Calculated properties

atomic O on the Al-terminated γ-TiAl(110) surface (indices of the four-atom cell, 1.5 O atoms/nm², most stable site) was studied in rev-vdW-DF2 (remark: this method missed its lab check on pure metals), where its adsorption energy of O relative to H2O(g) − H2(g) (negative = exothermic) equals -2.05 eV. Within r²SCAN+rVV10, AlCl3 adsorbed on Si(100)-(2×1) with one NH2 and one H per dimer, all NH2 on the same side of the row (molecular adsorption, coverage 0.85 nm⁻²) (remark: not checked against measurements) is found to have an E_ads (vs. ½ Al2Cl6) of -1.39 eV. atomic Si on the Al(111) surface (2.0 Si atoms/nm², most stable site) was studied in BEEF-vdW on rescaled rev-vdW-DF2 geometries (remark: the same calculation in rev-vdW-DF2 missed its lab check on pure metals), where its adsorption energy (Si taken from solid Si, negative if exothermic) equals 0.59 eV. The reaction GaCl(g) → GaCl* (adsorption of a growth species) on GaN (0001) face covered with adsorbed hydrogen (three-quarters of the surface atoms H-terminated, A = 1.05 nm² per cell) was studied in ωB97M-V//r²SCAN+rVV10 (remark: not checked against measurements), where its energy of the adsorbed system relative to the separated surface and adsorbate equals -1.72 eV. Within rev-vdW-DF2 on r²SCAN+rVV10 geometries, H2O/SiO2 (single molecule on a pristine free-standing hexagonal bilayer) (remark: r2SCAN+rVV10 missed its lab check on the few such cases measured) is found to have a physisorption energy E_phys (negative if exothermic) of -0.150 eV and an energy change from the free gas to the well inside the opening of -0.25 eV. an adsorbed H atom on NiSi2(111) with Si termination (2.0 hydrogen atoms per square nanometre, energetically most favourable site) was studied in r²SCAN+rVV10 on rescaled rev-vdW-DF2 geometries (remark: the same calculation in rev-vdW-DF2 missed its lab check on pure metals), where its ΔE_ads for ½ H2(g) + * → H* (negative if exothermic) equals -0.43 eV. Within HSE06-D3(BJ) on r²SCAN+rVV10 geometries, one H2 molecule on free-standing monolayer 1H-WS2 with one S vacancy in the upper face (remark: r2SCAN+rVV10 missed its lab check on the few such cases measured; the molecule can also react with the sheet) is found to have an adsorption energy (in its physisorption well on the upper side, negative if bound) of -0.104 eV. Within rev-vdW-DF2 on r²SCAN+rVV10 geometries, one O2 molecule on free-standing graphene with a six-atom hole (one ring) whose 6 rim atoms are replaced by N (remark: r2SCAN+rVV10 missed its lab check on the few such cases measured) is found to have a physisorption energy E_phys (negative if exothermic) of -0.139 eV. AlCl3 on hydroxylated anatase TiO2(001) with 4.7 terminal OH per nm² (molecular adsorption, coverage 0.78 nm⁻²) was studied in r²SCAN+rVV10 (remark: not checked against measurements; the real surface's reconstruction is left out), where its E_ads (vs. ½ Al2Cl6) equals -1.51 eV. atomic Cl on the Cu(110) surface (1.8 Cl atoms/nm², most stable site) was studied in BEEF-vdW on rescaled rev-vdW-DF2 geometries (remark: the same calculation in rev-vdW-DF2 missed its lab check on pure metals), where its adsorption energy (Cl taken from gaseous HCl minus ½ H2, negative if exothermic) equals -1.23 eV. Within r²SCAN+rVV10, one HF molecule on free-standing monolayer h-BN with a divacancy (remark: r2SCAN+rVV10 missed its lab check on the few such cases measured; the molecule can also react with the sheet) is found to have a physisorption energy E_phys (negative if exothermic) of -0.370 eV. adsorbed AlCl3 on β-Si3N4(0001) with surface densities of 6.0 nm⁻² OH and 6.0 nm⁻² NH (molecular adsorption, coverage 0.67 nm⁻²) was studied in rev-vdW-DF2//r²SCAN+rVV10 (remark: not checked against measurements; the surface is metastable, as it has a lower form; a bond of the surface opens), where its E_ads (vs. ½ Al2Cl6) equals -1.35 eV. AlMe2Cl adsorbed on Ge(110) with one H on each top Ge atom (molecular adsorption, coverage 0.74 nm⁻²) was studied in r²SCAN+rVV10 (remark: not checked against measurements), where its adsorption energy relative to half a free dimethylaluminum chloride molecule, [AlMe2Cl]2 equals 0.17 eV. atomic C on the stepped Ir(211) surface (1.4 carbon atoms per square nanometre, energetically most favourable site) was studied in RPBE on rescaled rev-vdW-DF2 geometries (remark: the same calculation in rev-vdW-DF2 missed its lab check on pure metals), where its C adatom binding energy (gas reference: CH4 − 2 H2, exothermic negative) equals 1.50 eV. AlMe3 adsorbed on bare α-Al2O3(0001) (molecular adsorption, coverage 0.73 nm⁻²) was studied in RPBE-D3//r²SCAN+rVV10 (remark: not checked against measurements; at best metastable, as a reacted form is lower in r2SCAN+rVV10), where its E(adsorbate/surface) − E(surface) − ½E(Al2Me6) equals -3.01 eV. Within r²SCAN+rVV10, the reaction InCH3(g) → InCH3* (adsorption of a growth species) on H-covered AlN(000-1) (H on three top atoms in four, 1.00 nm² cell) (remark: not checked against measurements) is found to have an adsorption energy (negative if bound) of -1.23 eV.